| formula | case | theory | remark | result |
|---|---|---|---|---|
| free-standing (001) slab of polar orthorhombic (Pca21) ZrO2 with 12 cation layers | polar axis along c, 2 H2O adsorbed on each surface and 1 H⁺ transferred from the positive to the negative surface per 27 Å² cell | r²SCAN on r²SCAN+rVV10 geometries | not checked against measurements | surface formation energy (mean of both faces, relative to the crystal and free H2O at 0 K) -0.23 J/m²; E_form from bulk monoclinic P21/c and free molecular H2O at 0 K 18.8 meV per cation; energy of the parent bulk crystal relative to the bulk monoclinic (P21/c) phase 50.0 meV per cation |
| free-standing (110) slab of monoclinic (P21/c) HfO2 with 8 cation layers | 3 NH3 adsorbed on each surface per 38 Å² cell | PBEsol on r²SCAN+rVV10 geometries | not checked against measurements | surface formation energy (mean of both faces, relative to the crystal and free NH3 at 0 K) 0.21 J/m²; E_form from bulk monoclinic P21/c and free molecular NH3 at 0 K 62.4 meV per cation; integral adsorption energy per NH3, starting from the uncovered film (negative for exothermic uptake) -1.039 eV |
| free-standing (010) slab of monoclinic (P21/c) Hf0.5Zr0.5O2 with 6 cation layers | alternating planes of hafnium and zirconium, uptake of 1 NH3 per 27 Å² cell on each face | LDA on r²SCAN+rVV10 geometries | not checked against measurements | surface formation energy (mean of both faces, relative to the crystal and free NH3 at 0 K) 0.89 J/m²; E_form from bulk monoclinic P21/c and free molecular NH3 at 0 K 245.1 meV per cation; integral adsorption energy per NH3, starting from the uncovered film (negative for exothermic uptake) -1.261 eV |
| a free-standing (100) film of 6 cation layers cut from rutile (P42/mnm) TiO2 | at -2% biaxial strain, bare | one-shot HSE06 on r²SCAN+rVV10 orbitals and geometries | not checked against measurements | surface formation energy (mean of both faces, relative to the equally strained crystal) 0.79 J/m² |